dinickel silicide in Pnma, vacancy-mediated migration of Cr, Ni-site species + V_Ni pair, cell setting with b < a < c / PBEsol on r2SCAN geometries (remark: the same calculation in r2SCAN missed its lab check) / Q at fixed vacancy concentration 1.33 eV
hydrogen-passivated Si(110) surface with one H per outermost Si atom, surface Si atom (bonded to 3 Si, and to O of the adsorbate; 2.0 Å below the adsorbate-free surface's top heavy atom) beside reacted H2O2 (split into 2 × OH (on Si)), coverage = 0.80/nm2 / PBEsol ΔSCF on r2SCAN+rVV10 geometries (remark: other products may be lower) / Si 2p3/2 BE (vs. E_vac of the adsorbate-free surface, one-point calibration to experiment) 104.70 eV / XPS chemical shift of Si 2p3/2 from the substrate component 0.67 eV
CH4(ads) on (Al,Co)-terminated CoAl(110) with CH3(ads) already present at 7.7 nm⁻², 0.91 nm² surface supercell / RPBE//rev-vdW-DF2 (remark: the same calculation in rev-vdW-DF2 missed its lab check on clean surfaces) / adsorbate binding energy (negative = attractive) 0.07 eV / adsorption energy difference from the bare surface (positive if weaker) 0.02 eV
gaseous n-C3F7OCH3, name: heptafluoropropyl methyl ether / G0W0@ωB97X-D3(BJ)//ωB97X-D3(BJ) / binding energy of the occupied level numbered 7 from the HOMO, degenerate sets counted once 16.5 eV / binding energy of the occupied level numbered 8 from the HOMO, degenerate sets counted once 17.1 eV / binding energy of the occupied level numbered 9 from the HOMO, degenerate sets counted once 17.1 eV / binding energy of the occupied level numbered 10 from the HOMO, degenerate sets counted once 17.6 eV / binding energy of the occupied level numbered 11 from the HOMO, degenerate sets counted once 19.6 eV
CH3NCH2 on Al-terminated Ni2Al3(10-11) / r2SCAN+rVV10//rev-vdW-DF2 (remark: the same calculation in rev-vdW-DF2 missed its lab check) / adsorbate binding energy (negative = attractive) -2.68 eV / formation energy referenced to gas-phase CH4, NH3 and H2 0.81 eV
AlH(CH3)I* → AlH(CH3)* + I* on Al/Cu-terminated θ-CuAl2(101) / rev-vdW-DF2 (remark: the saddle has no imaginary mode on a rigid slab) / TS Al···I distance (bond cleavage) 3.57 Å / net charge on the adsorbate at the saddle point (Bader partitioning) -0.22 e / ZPVE correction to the forward barrier height -0.02 eV
amorphous In-Ga-O with In:Ga = 1:2, O atom (neighbours Ga at 1.81 Å (which has 4 O), In at 2.08 Å (5 O), In at 2.26 Å (5 O); 2.54 Å from the defect) at an O vacancy (charge 0; the missing O was bonded to 2 In and 1 Ga; nearest metals Ga at 1.5 Å, In at 1.8 Å, In at 2.3 Å, Ga at 3.4 Å and Ga at 3.4 Å), 1 eV broadening, energies calibrated against the measured ZnO peak / r2SCAN with half a core hole (remark: not checked against measurements; a learned potential made the glass) / O K-edge XAS peak cross-section (1st of 5 peaks) 0.63 Mb / O K-edge XAS intensity at the top of peak 2 of 5 (as a cross section) 1.08 Mb / O K-edge absorption cross section at the 3rd of 5 peaks 0.89 Mb / σ_abs at the 4th of 5 O K-edge maxima 0.66 Mb / σ_abs at the 5th of 5 O K-edge maxima 0.63 Mb
amorphous In-Ga-O with In:Ga = 2:1, In atom (bonded to 6 O; 3.17 Å from the defect) at an O vacancy (charge +2; the missing O was bonded to 3 In and 1 Ga; nearest metals In at 2.3 Å, Ga at 2.4 Å, In at 2.5 Å, In at 3.2 Å and Ga at 3.5 Å) / DFT-r2SCAN (remark: such values missed their lab check, which had only other elements; a learned potential made the glass) / nuclear quadrupole interaction constant C_Q(¹¹⁵In) 321 MHz / quadrupolar asymmetry 0.71
yttrium-doped tetragonal Hf0.25Zr0.75O2 (space group P42/nmc) with Y on 6.25% of its cation sites and compensating vacancies on 1.56% of its O sites, fully relaxed, single Zr23Hf7Y2O63 SQS / DFT-HSE06 (remark: not checked against measurements) / mean high-frequency relative permittivity 4.61
SiHCl2 adsorbed on Si-terminated MnP-type RhSi(011) (axes b < a < c) precovered with 4.4 CH2CHCH2 per nm², 1.58 nm² surface supercell / optB88-vdW//rev-vdW-DF2 (remark: the same calculation in rev-vdW-DF2 missed its lab check on clean surfaces; the layer rearranges into a higher form than its reference, and a lower one may exist; an adsorbed state may be short-lived) / adsorption energy difference from the bare surface (positive if weaker) 1.09 eV
HfN in Fm-3m, Sc migration by the vacancy mechanism, on Hf's site, paired with a vacancy of Hf / optB86b-vdW on r2SCAN geometries (remark: the same calculation in r2SCAN missed its lab check) / Q at fixed vacancy concentration 4.70 eV
amorphous InGaZnO4 with 6.9 OH per nm², band of the Ga-O stretch of O bonded to Ga and Mo (mixed with the Mo-O stretch of O bonded to Ga and Mo; one mode per cell) at the reacting site after the step O-H* + MoO2Cl2 → O-MoO2Cl* + HCl, 1.2 nm² cell / DFT-PBEsol (remark: such values missed their lab check in r2SCAN+rVV10; one small patch, and a learned potential made the glass; the product may have lower forms; less sure, as it couples to atoms that were held) / harmonic frequency 478 1/cm
BBr3 + (CH3)3CNH2 → BBr2NHC(CH3)3 + HBr (gas-phase protonolysis) / ωB97X-D3(BJ) / new B–N bond length in the first product 1.38 Å / Mayer's bond order for the new boron-nitrogen bond in the first-listed product 1.54 / B Hirshfeld charge (first product) 0.12 e / d(H–Br) of the new bond in the second product 1.42 Å / Mayer bond order (MBO) of the newly formed H–Br bond in the second product 0.99
Cu2Al3 in P-3m1 / DFT-r2SCAN (remark: not checked against measurements) / bulk Sharvin conductance per unit area in the [2-1-10] direction at 300 K 0.547 ×10¹⁵ S/m²
beta-gallium sesquioxide, Li replacing Ga paired with the Li interstitial, charge 0, spin 1/2, on the Ga site with 4 O at a mean 1.84 Å, about C1 symmetry, nucleus: Ga with 4 O at 1.81 to 1.88 Å, 1.88 Å from the atom with the most spin / PBEsol on HSE06 geometries (remark: a lower, rearranged state exists) / ⁶⁹Ga quadrupole coupling constant -20.8 MHz / integrated spin magnetization in the atom's Voronoi volume -0.003 electrons
the gas-phase protolysis Ti(N(CH3)2)3Cp + HCOOH → Ti(N(CH3)2)2(HCOO)Cp + HN(CH3)2 / PBE0-D3(BJ)//ωB97X-D3(BJ) (remark: the same calculation in ωB97M-V missed its lab check on activation energies; a lower saddle may exist) / enthalpy change at 298 K from the separated reactants to the singlet activated complex of step 2 of 2 -54.7 kJ mol⁻¹
Ru2Al3 in I4/mmm, vacancy-mediated migration of Y, replacing aluminum, with an aluminum-site vacancy as its partner / RPBE on r2SCAN geometries (remark: not checked against measurements) / vacancy–solute binding energy, positive for attraction 0.34 eV
aluminium in Fm-3m, kink in the step along [011] on the (100) surface, derived from the unreconstructed high-index (29 -5 3) face with one kink every 11.4 Å and 10.3 Å wide terraces / RPBE on rescaled PBEsol geometries (remark: the same calculation in r2SCAN+rVV10 missed its lab check; not converged with the slab's thickness or the k-mesh) / kink energy 121 meV / estimated mean separation of thermally excited kinks (25 °C, independent-kink approximation) 16 nm / estimated mean separation of thermally excited kinks (200 °C, independent-kink approximation) 3.0 nm / estimated mean separation of thermally excited kinks (400 °C, independent-kink approximation) 1.4 nm
antipolar orthorhombic (Pbca) Hf0.5Zr0.5O2 with Al on 9.38% of the cation sites and V on 9.38% of the cation sites, stress-free, one quasi-random Hf13Zr13Al3V3O64 cell / DFT-PBEsol (remark: not checked against measurements) / pseudocubic lattice parameter, shortest axis 4.955 Å / intermediate pseudocubic lattice constant 5.040 Å / length of the longest pseudocubic cell edge 5.183 Å
amorphous In-Ga-Zn oxide (In:Ga:Zn = 1:4:1), O atom (bonded to 2 Ga and 1 Zn; 3.05 Å from the defect) at an O vacancy (charge +2; the missing O was bonded to 2 Ga and 1 Zn; nearest metals Ga at 2.1 Å, Ga at 2.4 Å, Ga at 2.8 Å, Ga at 3.0 Å and Zn at 3.2 Å) / DFT-r2SCAN (remark: not checked against measurements; a learned potential made the glass; without the cell's charged background, about 0.2 eV higher per unit of positive charge; with the core hole its sign may differ) / ΔE_B(O 1s, initial state) with respect to the pristine-film O average 0.17 eV / initial-state O 1s core-level shift (CLS) from the same atom's binding energy in the pristine structure 0.09 eV
uncovered amorphous Al2O3 surface, reaction AlCl3(CO)* + CO(g) → AlCl3(CO)2* at a top Al atom (originally bonded to 3 O), surface unit cell of 1.11 nm² / r2SCAN+rVV10 (remark: not checked against measurements; a state may be metastable; one patch of a glass that a learned potential made) / reaction energy of ligand uptake 0.24 eV
monoclinic hafnium(IV) oxide in P2_1/c, F replacing O paired with S replacing O, charge 0, spin 1/2, on the O site with 3 Hf at a mean 2.08 Å and the O site with 3 Hf at a mean 2.08 Å, about C1 symmetry, nucleus: Hf with 5 O at 2.12 to 2.20 Å, 1 F at 2.30 Å and 1 S at 2.40 Å, with the most spin / PBEsol on HSE06 geometries (remark: this charge is never the stable one) / integrated spin magnetization in the atom's Voronoi volume 0.276 electrons
gaseous SiMe3(hfac), name: (hexafluoroacetylacetonato)trimethylsilane / B2GP-PLYP-D3(BJ)//ωB97X-D3(BJ) (remark: not checked against measurements) / first vertical ionization energy 10.26 eV / adiabatic ionization potential (cation consists of loosely bound fragments) 8.46 eV / vertical first electron affinity 0.87 eV / adiabatic electron affinity 1.51 eV / vertical electron detachment energy of the anion 1.99 eV
GaN(0001), with three Cl for every four top Ga atoms, one impact of a neutral 15 eV Ar atom, incident along the normal, aimed at a point 0.1 Å from the middle of the widest gap between the top atoms, on a line that passes 0.89 Å from Ga 0.1 Å below the top and 0.96 Å from N 0.7 Å below the top, slab at 0 K, at the moment of the greatest force on the projectile / r2SCAN molecular dynamics (remark: one trajectory, not a mean) / force F exerted on the projectile 16.0 eV/Å / instantaneous distance of the projectile from the nearest gallium atom 1.81 Å / projectile depth d below the host's uppermost atom (d < 0 above it) -1.13 Å / projectile kinetic energy E_k 2.87 eV
rutile GeO2 (P42/mnm) with Ce/(Ce+Ge) = 4.17% (1.5×10²¹ cm⁻³), supercell with periodic neutral dopants, lattice constants from r2SCAN for the undoped host, mmm site, no spin-orbit / TASK on r2SCAN geometries (remark: not checked against measurements; another form is close in energy, and other methods may prefer it) / relative conduction band velocity at E_F assuming one electron per dopant (doped over undoped, with the dopant-array band-folding correction) 0.92 / spectral weight retained by the unfolded CB at the energy that one electron per dopant would fill it to 86 % / Ce-projected weight of the conduction band at the E_F expected for one electron per dopant 1.9 % / contribution of the replaced host atom to the conduction band before doping, at the Fermi level for one electron per dopant 2.4 %
C at an interstitial site near the interface between (0001)-oriented 4H-SiC and its Al2O3 overlayer, interface 2 of Al2O3 on C-face 4H-SiC (000-1), 5.4 Å into the 4H-SiC, coordinated by 1 C and 2 Si in charge state +2 and by 4 Si in charge state -2 / HISS (remark: one site in one model; its depth differs with its charge; the same calculation in HSE06 missed its lab check) / E(+2/+1) − E_V in terms of the 4H-SiC valence band edge 1.02 eV / E(0/-1) − E_V in terms of the 4H-SiC valence band edge 3.15 eV
4H-SiC(0001) surface with each topmost Si atom capped by one H atom, surface Si atom (bonded to 3 C, and to F of the adsorbate; level with the adsorbate-free surface's top heavy atom; one of 2 alike) beside reacted ClF3 (split into ClF (with no bond to the surface) and 2 × F (on Si)), coverage = 1.02/nm2 / r2SCAN+rVV10 (remark: other products may be lower) / minimum Si–C bond length 1.86 Å / longest Si–C bond length 1.87 Å / substrate–adsorbate bond distance d(Si–F) 1.60 Å
SiH2I2 adsorbed on Si-terminated C54-TiSi2(111) precovered with 3.9 (Cp) per nm², 1.82 nm² cell / rev-vdW-DF2 (remark: an adsorbed state may be short-lived; it may split as it lands; the layer has a lower arrangement that the search missed) / net Bader charge of the adsorbate 0.03 e / adsorbate-induced work function change -0.02 eV / highest harmonic vibrational frequency of the adsorbate 2195 1/cm
interstitial O in a non-crystalline In-Ga-Zn mixed oxide (In:Ga:Zn = 1:1:2 by moles of metal), relative to (1/2)O2 with E_F at the CB minimum, site whose relaxed q = 0 state is a peroxy group, bonds in Å: first O to Ga 1.93 and Zn 2.04, second O to Ga 1.89 and Zn 1.97 / HISS (remark: a learned potential made the glass; not checked against measurements, and a related check on crystals missed; a single hole may be bound too weakly; one site in one model) / energy of formation for charge state -1 -0.34 eV
carbon in Fd-3m, interstitial O at the 30° Shockley partial, Burgers vector 1/6⟨112⟩, line along ⟨110⟩, glide plane (111), core structure: glide set, with its core atoms paired along the line, one defect per 10.1 Å of line / DFT-r2SCAN (remark: this method missed its lab check in Si) / segregation energy to the dislocation with E_F at VBM + 0.07 eV, sign chosen so that positive means attraction 5.00 eV / segregation energy to the dislocation with E_F at VBM + 4.16 eV, sign chosen so that positive means attraction 5.00 eV
TiN (100) (bare starting surface, added oxygen coverage 16.8 nm⁻²), recoil ejection of O from the surface, outward normal impulse on the oxygen atom, bound to the surface via 2 titanium neighbors and recessed 3.24 Å from the highest atom, 0.71 nm² simulation cell at 0 K / RPBE on r2SCAN geometries (remark: not checked against measurements) / energy required to fully detach neutral O without re-optimisation of any atomic positions 8.07 eV
tetragonal P42/nmc Hf0.5Zr0.5O2 (100) film sandwiched between Ru(0001) electrodes under short-circuit conditions, 8 cation planes thick, ordered alloy, clamped to the polar phase's lattice, pseudocubic indices, fourfold axis in the plane along the polar phase's long axis, hcp Ru strained to fit the film, abrupt single-domain model / r2SCAN+rVV10 (remark: not checked against measurements; the electrode is strained by up to 5.9%) / magnitude of the film's internal electric field along the surface normal 0.4 MV/cm